Formula & Symmetry & Case & Theory & Remark & Result \\
\hline
Cs2PdI2Br4 & I4/mmm & neutral Cs vacancy, 36-atom cell, from the pure elements & GAM & doubtful: it includes the strain energy of another functional's geometry & formation energy 3.8 eV \\
PdSr$_6$Zn & P-31c & point defect Ag$_{Pd}$, 1 of 4 replaced & HISS & - & density of states within about 0.4 eV of the Fermi level 0.784 states/eV per atom \\
infinite-layer CuO$_2$Sr & - & point defect Sb$_{Cu}$, 25% Sb-doped & r²SCAN & - & lattice constant a 4.000 Å; lattice constant c 3.478 Å; mean distance from the doped site to its 4 nearest neighbours 2.062 Å; change in volume per atom 5.751 % \\
AuBiSn(110) slab & F-43m & 4.8-Å-thick slab & HSE & doubtful: it includes the strain energy of another functional's geometry & surface energy 0.3 J/m2 \\
As$_8$Te$_3$ & C2/m & point defect V$_{As}^{0}$ (site 3 of 4), cell size N$_{atoms}$ = 33 & rev-vdW-DF2 & - & density of states within about 0.4 eV of the Fermi level 0.383 states/eV per atom \\
AuCuO$_4$Rb$_2$ & Amm2 & - & HSE & - & density 4.874 g/cm³; mean distance to the nearest neighbour 2.098 Å; mean distance from Cu to its 4 nearest neighbours 1.828 Å; mean distance from Au to its 4 nearest neighbours 1.991 Å \\
Hf$_3$In$_3$Ti$_2$ & P6$_3$/mcm & - & r²SCAN & - & density of states within about 0.4 eV of the Fermi level 0.942 states/eV per atom \\
tetragonal STO & - & point defect Re$_{Sr}$, 1 of 8 replaced & TASK & doubtful & net spin moment of the cell 5 μB \\
IrAl3 & Cmcm & (001) surface, 16.9 Å film & r²SCAN & - & mean distance to the nearest neighbour 2.553 Å; distance between the film's outermost nuclei 16.27 Å; shortest distance between two atoms 2.525 Å \\
ordered Pb$_2$CdTe$_{2.5}$Se$_{0.5}$ & C2/m & - & GGA-PBEsol & doubtful: the cell and its end members may not have kept one structure & energy of mixing from Pb2CdSe3 and Pb2CdTe3 in the Immm structure 7.264 meV/atom \\
Ca$_3$In$_3$Mg$_2$(010) slab & Immm & 12.3-Å-thick slab & GGA-PBEsol & - & surface energy 0.7 J/m2 \\
TiW3 & R-3m & - & v2-sregTM & - & calculated band gap 0.0 eV \\
CoFe$_2$Ni$_2$Pt(110) slab & P4mm & 5.5-Å-thick slab & GGA-PBEsol & - & work function 5.0 eV \\
FH$_2$K$_3$ & Immm & - & DSH & - & calculated band gap 7.1 eV \\
ordered Ta$_{0.5}$Nb$_{0.5}$C & R-3m & point defect Ta$_{Nb}^{0}$, 32-atom supercell, referenced to the pure elements & PET-OMat-S (machine-learned potential) & - & formation energy -0.3 eV \\
FeMnNiPt$_6$ & Fmm2 & - & HSE & - & density of states within about 0.4 eV of the Fermi level 0.332 states/eV per atom; spin polarisation near the Fermi level -12.29 %; largest spin moment on one atom 4.159 μB \\
ordered WS$_{1.4}$Se$_{0.6}$ & - & point defect Te$_{S}$ (site 3 of 7) in a sheet, 1 of 14 replaced & GGA-PBEsol & doubtful & electron affinity 3.7 eV \\
PtRh(110) slab & I4$_1$/amd & 6.8-Å-thick slab & OFR2 & - & work function 4.7 eV \\
CaLa$_5$Mg$_4$ & P4/mmm & - & GGA-PBEsol & - & formation energy 0.0 eV/atom \\
Ti6Sn2O & Fm-3m & - & HSE & doubtful: it includes the strain energy of another functional's geometry & formation energy -0.8 eV/atom \\
CoFe$_2$Mn$_2$(010) slab & Fmmm & 3.9-Å-thick slab & GGA-PBEsol & - & mean distance to the nearest neighbour 2.271 Å; distance between the film's outermost nuclei 2.018 Å; shortest distance between two atoms 2.079 Å \\
Mg$_2$PdSc & F-43m & - & GGA-PBEsol & - & bulk modulus 75 GPa \\
Pd$_5$SiSn & P4/mmm & point defect Zn$_{Si}$, 1 of 4 replaced & r²SCAN & - & lattice constant a 3.997 Å; lattice constant c 6.905 Å; mean distance from the doped site to its 8 nearest neighbours 2.510 Å; change in volume per atom 0.695 % \\
GeO$_6$PbTe(11-20) slab & P312 & 10.2-Å-thick slab & HISS+SOC & - & calculated band gap 4.6 eV \\